{"formula": "clean TiN(100)", "case": "reaction C4H10N* → C4H9N + H* at a full inhibitor layer of butylamine (bound by BuNH2 → C4H10N* + ½ H2; 5.6 per nm²), 1.78 nm² of surface per supercell", "xc": "r2SCAN+rVV10", "remark": "this method missed its lab check on layers' densities and losses", "activation barrier [eV]": 1.20, "reaction energy to the adsorbed products [eV]": 1.16, "reaction energy including product desorption [eV]": 2.50, "ΔE_des (gaseous product) [eV]": 1.35}
{"formula": "unpassivated a-HfO₂ slab without adsorbates", "case": "reaction Mo(CO)6 → MoC6O6* (in which its C bonds to the surface's O), 1.19 nm² of surface per supercell", "xc": "HSE06-D3(BJ)//r2SCAN+rVV10", "remark": "r2SCAN+rVV10 missed its lab check on barriers; one patch of a glass that a learned potential made", "transition-state energy relative to the adsorbed state [eV]": 0.52, "TS energy relative to separated reactants [eV]": -0.70}
{"formula": "α-cristobalite SiO2(101) with 4.9 single silanols per nm²", "case": "reaction O-H* + Ru(PhEt)(Et-chd) → O-Ru(Et-chd)(PhEt·H)* (Ru(PhEt)(Et-chd) = (1-ethyl-1,4-cyclohexadiene)(ethylbenzene)ruthenium), 1.63 nm² cell", "xc": "optB88-vdW//r2SCAN+rVV10", "remark": "r2SCAN+rVV10 missed its lab check on barriers; a lower path may exist", "transition-state energy relative to the adsorbed state [eV]": 1.74, "TS energy relative to separated reactants [eV]": 0.58}
{"formula": "β-Si3N4(0001) with 6.0 OH and 6.0 NH per nm², carrying the product of O-H* + Mo(NtBu)2(NMe2)2 → O-Mo(NtBu)2(NMe2)* + HNMe2", "case": "reaction Mo(NtBu)2(NMe2)* + H2 → MoH(NtBu)(NHtBu)(NMe2)*, 1.50 nm² of surface per supercell", "xc": "HSE06-D3(BJ)//r2SCAN+rVV10", "remark": "not checked against measurements; a lower path may exist; the precursor's own reaction is doubtful; the slab has a lower form", "transition-state energy relative to the adsorbed state [eV]": 1.58, "TS energy relative to separated reactants [eV]": 1.43}
{"formula": "amorphous Al₂O₃ film surface with an areal OH density of 7.2/nm²", "case": "reaction SiMe2Cl2 → SiMe2Cl* + Cl* (with one of the surface's OH pulled off it and onto the Si in the product's settled form, so that the unit has no bond to the surface; SiMe2Cl2 = dichlorodimethylsilane), 1.11 nm² of surface per supercell", "xc": "optB88-vdW//r2SCAN+rVV10", "remark": "r2SCAN+rVV10 missed its lab check on barriers; a lower path may exist; one patch of a glass that a learned potential made; the slab has a lower form", "transition-state energy relative to the adsorbed state [eV]": 1.22, "TS energy relative to separated reactants [eV]": 0.23}
{"formula": "bare Co(0001)", "case": "reaction C2H3O2* + H2 → AcOH + H* at a full inhibitor layer of acetic acid (bound by AcOH → C2H3O2* + ½ H2; 6.8 per nm²), 1.47 nm² cell", "xc": "r2SCAN+rVV10", "remark": "this method missed its lab check on layers' densities and losses; includes a rearrangement of the surface", "transition-state energy relative to the adsorbed state [eV]": 0.28}
{"formula": "Si(100)-2×1 fully covered by H–Si–Si–OH dimers with the same orientation along the row", "case": "reaction Si-H* + Ru(tmm)(CO)3 → Si-Ru(CO)3(tmm·H)* (Ru(tmm)(CO)3 = tricarbonyl(trimethylenemethane)ruthenium), 1.18 nm² of surface per supercell", "xc": "ωB97M-V//r2SCAN+rVV10", "remark": "r2SCAN+rVV10 missed its lab check on barriers; from a constrained structure, not a true saddle", "transition-state energy relative to the adsorbed state [eV]": 1.99, "TS energy relative to separated reactants [eV]": 1.39}
{"formula": "amorphous InGaZnO4 with 6.9 OH per nm²", "case": "reaction MoOCl4 → MoOCl3* + Cl*, 1.16 nm² cell", "xc": "rev-vdW-DF2//r2SCAN+rVV10", "remark": "r2SCAN+rVV10 missed its lab check on barriers; a higher saddle may lie on the way; includes a rearrangement of the surface; one patch of a glass that a learned potential made; other bonds change too; the adsorbed molecule has a nearly broken bond; the slab has a lower form", "transition-state energy relative to the adsorbed state [eV]": 0.29}
{"formula": "bare c-TaN(100) (distorted)", "case": "reaction Ru(EtCp)(dmpd) → C14H19Ru* + H* (by C-H scission, with the H going to the surface's N; Ru(EtCp)(dmpd) = (2,4-dimethylpentadienyl)(ethylcyclopentadienyl)ruthenium), 1.54 nm² of surface per supercell", "xc": "RPBE//r2SCAN+rVV10", "remark": "r2SCAN+rVV10 missed its lab check on barriers; a higher saddle may lie on the way; a structure isn't fully relaxed; crowded by its periodic images; its electronic state is in doubt; the adsorbed molecule has a nearly broken bond; the ideal slab's distortion is peculiar to this cell", "transition-state energy relative to the adsorbed state [eV]": 1.12}
{"formula": "Si0.5Ge0.5(100)-(2×1), with one H on each dimer atom", "case": "reaction Si-H* + HfCp(NMe2)3 → Si-NMe2* + HfH(C5H5)(NMe2)2 (HfCp(NMe2)3 = (cyclopentadienyl)tris(dimethylamido)hafnium), 1.22 nm² cell", "xc": "r2SCAN+rVV10", "remark": "this method missed its lab check on barriers; one random arrangement of the alloy", "transition-state energy relative to the adsorbed state [eV]": 0.91, "TS energy relative to separated reactants [eV]": 0.23}
{"formula": "clean ruthenium (0001) surface", "case": "reaction C3H4F3S* → C3H3F3 + SH* at a full inhibitor layer of CF3C2H4SH (bound by CF3C2H4SH → C3H4SF3* + ½ H2; 5.7 per nm²), 1.57 nm² of surface per supercell", "xc": "rev-vdW-DF2//r2SCAN+rVV10", "remark": "r2SCAN+rVV10 missed its lab check on layers' densities and losses", "activation barrier [eV]": 1.92, "reaction energy to the adsorbed products [eV]": 1.29, "reaction energy including product desorption [eV]": 1.51, "ΔE_des (gaseous product) [eV]": 0.22}
{"formula": "clean tungsten (110) surface", "case": "reaction C4H10N* + H2O → BuNH2 + OH* at a full inhibitor layer of butylamine (bound by BuNH2 → C4H10N* + ½ H2; 6.1 per nm²), 1.48 nm² of surface per supercell", "xc": "RPBE//r2SCAN+rVV10", "remark": "r2SCAN+rVV10 missed its lab check on layers' densities and losses", "transition-state energy relative to the adsorbed state [eV]": 1.22, "TS energy relative to separated reactants [eV]": 1.22, "reaction energy to the fully separated products, referenced to the separated reactants [eV]": -1.36}
{"formula": "non-crystalline Ta₂O₅ (OH coverage 4.7 nm⁻²) carrying the O-Ru(dmpd)* fragment of O-H* + Ru(dmpd)2 → O-Ru(dmpd)* + Hdmpd", "case": "reaction Ru(dmpd)* + H2 → RuH* + Hdmpd, 1.27 nm² of surface per supercell", "xc": "rev-vdW-DF2//r2SCAN+rVV10", "remark": "not checked against measurements; one patch of a glass that a learned potential made; the precursor's own reaction is doubtful; the reference surface relaxed to a lower form; the saddle covers only part of the step; the slab has a lower form", "transition-state energy relative to the adsorbed state [eV]": 0.22, "TS energy relative to separated reactants [eV]": -0.13}
{"formula": "clean germanium (100) surface with p(2×2) ordering of buckled dimers", "case": "reaction Si3H8 → Si2H5* + SiH3*, 1.28 nm² of surface per supercell", "xc": "rev-vdW-DF2//r2SCAN+rVV10", "remark": "r2SCAN+rVV10 missed its lab check on barriers; a lower path may exist", "transition-state energy relative to the adsorbed state [eV]": 0.88, "TS energy relative to separated reactants [eV]": 0.29}
{"formula": "clean molybdenum (110) surface", "case": "reaction CHO2* + H2 → HCOOH + H* at a full inhibitor layer of HCOOH (bound by HCOOH → CHO2* + ½ H2; 7.2 per nm²), 1.54 nm² of surface per supercell", "xc": "RPBE//r2SCAN+rVV10", "remark": "r2SCAN+rVV10 missed its lab check on layers' densities and losses; a lower path may exist; the saddle may be that of another motion", "transition-state energy relative to the adsorbed state [eV]": 1.88, "TS energy relative to separated reactants [eV]": 1.89}
{"formula": "amorphous MoO3 with 4.1 OH per nm² (a model of molybdenum's native oxide), carrying the product of Mo(cht)(CO)3 → Mo(cht)(CO)2* + CO", "case": "reaction Mo(cht)(CO)2* + H2 → MoH(cht)(CO)2* + H* (with that H on an atom that held the fragment), 1.46 nm² of surface per supercell", "xc": "optB88-vdW//r2SCAN+rVV10", "remark": "not checked against measurements; a higher saddle may lie on the way; a lower path may exist; a spin crossing wasn't calculated; one patch of a glass that a learned potential made; the adsorbed and transition states count from slightly different forms of the surface; the precursor's own reaction is doubtful; the reference surface relaxed to a lower form; the surface rearranged as it relaxed", "transition-state energy relative to the adsorbed state [eV]": 2.04}
{"formula": "clean copper (111) surface", "case": "reaction C8H20NSi* + H2 → SiMe2(nBu)(NMe2) + H* at a full inhibitor layer of butyl(dimethylamino)dimethylsilane (bound by SiMe2(nBu)(NMe2) → SiC8H20N* + ½ H2; 1.3 per nm²), 1.48 nm² of surface per supercell", "xc": "optB88-vdW//r2SCAN+rVV10", "remark": "r2SCAN+rVV10 missed its lab check on layers' densities and losses", "transition-state energy relative to the adsorbed state [eV]": 0.87, "TS energy relative to separated reactants [eV]": 0.75, "maximum barrier from a local minimum on the reaction path [eV]": 0.91, "ΔE_rxn (separated reactants → adsorbed products) [eV]": -0.99, "reaction energy to the fully separated products, referenced to the separated reactants [eV]": 0.46, "ΔE_des (gaseous product) [eV]": 1.45}
{"formula": "AlN(0001), with NH2 on three in four of the top Al atoms and NH3 on the rest, carrying the product of Ru(chd)(CO)3 → Ru(chd)(CO)2* + CO", "case": "reaction Ru(chd)(CO)2* + H2 → Ru(chd)(CO)2(H2) (which leaves the surface), 1.00 nm² of surface per supercell", "xc": "HSE06-D3(BJ)//r2SCAN+rVV10", "remark": "not checked against measurements; a barrierless path may exist; the polar slab has an unscreened field; the surface rearranged as it relaxed", "transition-state energy relative to the adsorbed state [eV]": 0.46, "TS energy relative to separated reactants [eV]": 0.20}